α-quartz SiO<sub>2</sub> [P3<sub>2</sub>21, trigonal], zirconium-oxygen pair (Zr<sub>Si</sub>–O<sub>i</sub>), charge +2, spin 1, about C1 symmetry
functional: r²SCAN on HSE06 geometries
total net spin on oxygen atoms: 1.98 electrons
total net spin on silicon atoms: 0.02 electrons
total net spin on zirconium atoms: 0.00 electrons